Compound & System & Theory & Remark & Molecular E$_{ads}$, negative for exothermic adsorption [eV] \\
\hline
bare Cu(111) & hexamethyldisilazane adsorbed, 0.88 nm² cell & optB88-vdW//r2SCAN+rVV10 & not checked against measurements; crowded by its periodic images & -0.86 \\
bare W(110) & HfCl4 adsorbed on a full inhibitor layer of HCOOH (bound by HCOOH → CHO2* + ½ H2; 7.4 per nm²), 1.48 nm² cell & rev-vdW-DF2//r2SCAN+rVV10 & not checked against measurements & -1.43 \\